| Crystal | System | Theory | Remark | Result |
|---|---|---|---|---|
| aminated monoclinic HfO2(001) slab with 3.8 NH2 and 3.8 OH per nm², both in bridge sites | surface Hf atom (bonded to 5 O and N, and to Cl of the adsorbate; 1.2 Å below the adsorbate-free surface's top heavy atom) beside the adsorbed product of the step N-H* + HfCl4 → N-HfCl3* + HCl, adsorbed at a surface density of 0.95 × 10¹⁴ per cm² | HSE06 ΔSCF on r²SCAN+rVV10 geometries | its lab check passed, but had no case like this; the surface is metastable, as it has a lower form; the product may have lower forms; less sure for a transition metal in a compound | hafnium 4f7/2 core-electron binding energy shift (ΔCEBE) from the same level in the substrate -0.22 eV |
| α-cristobalite SiO2(101) with 4.9 Q³ silanols/nm² | Hf atom (in C2H8AlHfO3; bonded to 3 O, and to 2 O of the surface) of the adsorbed product of the step Hf-O-H* + AlMe3 → Hf-O-AlMe2* + CH4 (earlier: HfCl4 binds at O-H and loses Cl as HCl, then H2O replaces the grafted group's Cl with OH, releasing HCl (three times)), adsorbed at a surface density of 0.61 × 10¹⁴ per cm² | PBEsol ΔSCF on r²SCAN+rVV10 geometries | not checked against measurements; the product may have lower forms; less sure for a transition metal in a compound | Hf 4f7/2 core-level shift with respect to Hf bound to 4 Cl atoms in gaseous HfCl4 -1.34 eV |